Simulation summary

hexagonal gallium nitride (P63/mmc), initial structure: NiAs type by PBE => energy relative to wurtzite 608.0 meV atom⁻¹
Ge2Sb2Te5 (P-1) by HSE03 (remark: doubtful: it includes the strain energy of another functional's geometry) => energy per atom referenced to the Cm atomic arrangement 1.978 meV atom⁻¹
trigonal Ga3SbAs2 (P3m1) by LDA => shear modulus (VRH average) 37.78 GPa, Young's modulus E in the Hill approximation 95.19 GPa, C11 120.0 GPa, C12 43.00 GPa, C13 33.16 GPa, C33 136.0 GPa
YGaN2 (P3m1) by PBE => average electron effective mass 0.19 m_e
WMo2N3 (P-3m1) by LAK => mean density of states in a window of roughly ±0.4 eV centred on EF 0.442 states/eV per atom
tetragonal ScYAlN3 (I4mm) by PET-MAD-S 1.6+D3(BJ) (machine-learned potential) (remark: without LO-TO splitting) => highest-frequency Γ mode without LO–TO splitting 778 1/cm
monoclinic TaNbO5 (Pm), at 12 gigapascals by LDA => calculated minimum direct energy gap 3.163 eV
TaNbV2O10 (P4), +2.25% shear strain between [100] and [001] by PBEsol => E(ε) − E(0) 0.828 meV atom⁻¹, τ_shear 0.892 GPa
BaSnPCl (R3m) by PBEsol => V/N 30.8 A^3/atom
trigonal In2SbAlAs4 (P3m1) by r²SCAN+D3(BJ) => calculated band-gap energy 0.00 eV
monoclinic IrPtGeSi (Pm) by LDA => mean density of states in a window of roughly ±0.2 eV centred on EF 0.164 states/eV per atom
Ca4GaSb (R-3m) by PET-MAD-S 1.6 (machine-learned potential) => lowest zone-center optical phonon frequency (negative if imaginary) 73.49 1/cm
hexagonal Fe2AsI (P-6m2) by PET-OMat-S (machine-learned potential) => lowest zone-center optical phonon frequency (negative if imaginary) 62.45 1/cm
orthorhombic TaTiSi4 (F222), at 2.5 gigapascals by PBE => mean density of states in a window of roughly ±0.2 eV centred on EF 0.256 states/eV per atom
rhombohedral LuYSc2O6 (R32) by PBEsol (remark: doubtful: it includes the strain energy of another functional's geometry) => E_f -3.50 eV/atom
2H-WS2 (P63/mmc), -1.5% uniaxial strain along [11-20] by r²SCAN+D3(BJ) => calculated minimum direct energy gap 1.981 eV; vs expt.: unstrained WS2 (P63/mmc): smallest direct gap = 2.0 eV (300 K, A exciton transition energy, exciton binding not added)
trigonal InGa2Sb2As (P3m1), at 6 gigapascals by r2SCAN => a-axis lattice constant 4.207 angstrom, c 10.29 angstrom, ρ 6.026 g/cc, mean nearest-neighbor separation 2.515 angstrom, mean distance d_avg of the 4 nearest atoms from the Sb site 2.598 angstrom
sinoite (disilicon dinitride oxide), under biaxial strain of +3% in the (010) plane by PBE (remark: doubtful) => E(ε) − E(0) 23.09 meV atom⁻¹
trigonal ordered In0.75Al0.25N (P3m1) by SevenNet-l3i5+D3(BJ) (machine-learned potential) => K0 143 GPa
monoclinic ordered In0.5Ga0.5AlO3 (Cm) by MACE-MPA-0 (machine-learned potential) (remark: without LO-TO splitting) => highest-frequency Γ mode without LO–TO splitting 770 1/cm
orthorhombic Sn2SbNbO6 (Amm2) by r²SCAN+rVV10 => average electron effective mass 0.38 m_e
tetragonal InGa3Al2P6 (P-4m2) by GW (G0W0@PBE) => calculated minimum direct energy gap 2.018 eV
antimony sulfide, 2D form, uniaxially strained in-plane by +2%, normal to a shortest lattice vector, remaining dimensions unchanged by LDA => average electron effective mass 0.21 m_e
Mn3NiN (Pm-3m) by rSCAN => mean density of states in a window of roughly ±0.2 eV centred on EF 1.228 states/eV per atom